{"formula": "cubic intermetallic YMgZnGa", "sg": "F-43m, No. 216", "xc": "r2SCAN meta-GGA", "electrons per atom (filled shells, Y 4d)": 2.7, "band centre from the Fermi level (filled shells, Y 4d) [eV]": -2.66, "electrons per atom (filled shells, Zn 3d)": 10, "band centre from the Fermi level (filled shells, Zn 3d) [eV]": -7.83, "electrons per atom (filled shells, Ga 4s)": 1.4, "band centre from the Fermi level (filled shells, Ga 4s) [eV]": -6.81}
{"formula": "monoclinic FeRbP2O7", "sg": "P21/c, No. 14", "xc": "r²SCAN+U", "electrons per atom (filled shells, O 2p)": 5.1, "band centre from the valence band top (filled shells, O 2p) [eV]": -2.85}